Computed values

Co5NiGa6 (Cmmm), (010) surface, 6.0 Å film
functional: DFT (PBEsol)
work function: 4.94 eV